Calculated properties

Compound & Case & Method & Remark & Thermodynamic charge transition level ε(+4/+3) above the valence-band maximum of bixbyite In2O3 [eV] \\
\hline
N_O-H complex near the amorphous Al2O3/bixbyite In2O3(001) interface & 7.2 Å away from interface 1, within the bixbyite In2O3 & r2SCAN & one site in one model; one charge is only metastable; the passivant doesn't stay bonded at the defect; an unsure charge correction; the same calculation in HSE06 missed its lab check & -0.18 \\